Task: estimate the TM result for Pb_Al (site 1 of 2) in WPt12Al3 (P4/mmm) (1 out of 6).
Answer: DOS near EF (about ±0.4 eV) 0.503 states/eV per atom

Task: estimate the r2SCAN result for neutral V_Cl in Y3O4Cl (Cmcm) (32-atom simulation cell).
Answer: average outward relaxation of the first-neighbor shell around the defect 0.000 Å and largest displacement magnitude among host-lattice atoms 0.056 Å

Task: estimate the PBEsol result for Hf2Sn (I4/mmm) (remark: without LO-TO splitting).
Answer: highest Γ-point phonon frequency 153 cm-1

Task: estimate the LDA result for a (0001) slab of Au6Zn8Ga (R-3) (10.7 Å slab).
Answer: DOS near EF (about ±0.2 eV) 0.371 states/eV per atom